First-principles data

| Formula | Space group | Case | Theory | V/N [A^3/atom] |
|---|---|---|---|---|
| MoSi4Ta2Ti | Pmm2, No. 25 | +0.5% uniaxial strain parallel to [010] | DFT-HSE06 | 15.2 |